Computed values

Formula, Symmetry, Case, Method, Remark, Surface energy σ [J/m²]
(10-10) wurtzite gallium antimonide surface, P6_3mc, 3.8 Å slab, r2SCAN, -, 0.42
(100) SnGa surface, I-4m2, 8.3 Å slab, LDA, doubtful: it includes the strain energy of another functional's geometry, 0.60
(010) AlIn2P3 surface, Cc, 3.5 Å slab, r2SCAN+D3(BJ), doubtful: it includes the strain energy of another functional's geometry, 0.68
(10-11) GeSb2Se4 surface, R-3m, 10.6 Å slab, LDA, doubtful: it includes the strain energy of another functional's geometry, 0.36
(110) SnPb2Se2Te surface, I4/mmm, 12.2 Å slab, r2SCAN, doubtful: it includes the strain energy of another functional's geometry, 0.21
(010) ZrHfH4 surface, C2/m, 5.3 Å slab, PBEsol, doubtful: it includes the strain energy of another functional's geometry, 2.00
(100) NbTaP2 surface, Imm2, 9.9 Å slab, PBE, doubtful: it includes the strain energy of another functional's geometry, 2.70
Sr2Bi, I4/mmm, "(100) surface, 5.0 Å film", PBEsol, -, 0.43